Calculated properties

- Ba3Se [R-3m]: vdW-DF3-opt2 density of states within about 0.4 eV of the Fermi level 1.314 states/eV per atom